First-principles data

[PBEsol + Boltzmann transport with a constant mean free path] Pt5SnP (P4/mmm), at the r2SCAN equilibrium geometry (remark: the same calculation in r2SCAN missed its lab check; the lattice has imaginary phonons at 295 K in one or more functionals; a component's sign depends on the scattering that is assumed): ordinary weak-field Hall coefficient at 295 K (negative if electron-like) (field along a) = -1.88 ×10⁻¹⁰ m³/C, ordinary weak-field Hall coefficient at 295 K (negative if electron-like) (field along c) = -4.27 ×10⁻¹⁰ m³/C, ordinary weak-field Hall coefficient at 295 K (negative if electron-like) (averaged over directions) = -2.67 ×10⁻¹⁰ m³/C
[r²SCAN + Boltzmann transport with a constant mean free path] PdSb2 (Pa-3), at the r2SCAN equilibrium geometry (remark: this method missed its lab check; the bands' parts of the mean Hall coefficient nearly cancel, so unequal scattering could change even its sign): ordinary weak-field Hall coefficient at 295 K (negative if electron-like) = 7.35 ×10⁻¹⁰ m³/C